DFT results

crystal	case	theory	remark	bond length Cl-Ta [Å]	bond length Cl-Hf (to the surface) [Å]	height above the adsorbate-free surface's top heavy atom [Å]
a-HfO2 with F coverage of 6.7 nm⁻²	Cl atom (bonded to Ta, and to Hf of the surface; one of 2 alike) of intact adsorbed TaCl5, adsorption density 0.84 nm⁻²	r2SCAN+rVV10	one small patch, and a learned potential made the glass; the surface is metastable, as it has a lower form	2.45	2.74	-0.8